Simulation summary

When Bi1 Pd9 Ti2 in P4/mmm is calculated with r²SCAN, the bandgap calculated with spin–orbit coupling (SOC) is 0.00 eV. When Zn2SnAs3 in Cc is calculated with HSE06, the bandgap calculated with spin–orbit coupling (SOC) is 0.00 eV.